crystal  symmetry  system  method  result
Al4P3As  P-4m2  +0.75% biaxial strain in the (001) plane  PBE  (001) out-of-plane strain -0.735 %
monoclinic S  C2/m  -  PBE  electronic density of states near the Fermi level (within about 0.2 eV) 0.286 states/eV per atom; mean Fermi velocity ⟨v_F⟩ 5.475 10⁵ m/s